Computed values

Q: What does r²SCAN give for Zr-substituted Hf site at the (101) twin boundary of monoclinic-phase HfO2 (charge 0, one solute atom per 0.82 nm²) (remark: not checked against measurements)?
A: The energy change on moving the solute from a substitutional site in bulk HfO2 to the most stable segregation site is -0.05 eV.